DFT results

Crystal  Space group  Functional  Result
Cu₃Te₂ (copper telluride)  P2₁/m  r2SCAN meta-GGA  plasma frequency 3.41 eV; rms Fermi velocity 4.81 ×10⁵ m/s; resistivity times mean free path 22.4 ×10⁻¹⁶ Ω m²; lowest plasma frequency 2.15 eV; highest plasma frequency 3.99 eV; resistivity times mean free path along best axis 17.2 ×10⁻¹⁶ Ω m²
intermetallic NiRhZn₃  Cmcm  r2SCAN meta-GGA  resistivity times mean free path along worst axis 19.7 ×10⁻¹⁶ Ω m²